Simulation summary

XeF$_2$ on the clean, siloxane-closed (0001) surface of α-quartz SiO$_2$, non-dissociative adsorption, θ = 0.70 nm⁻² by r2SCAN+rVV10 -> shortest nonbonded distance from adsorbate Xe to surface O 3.35 Å, largest change in Xe-F bond length on adsorption 0.006 Å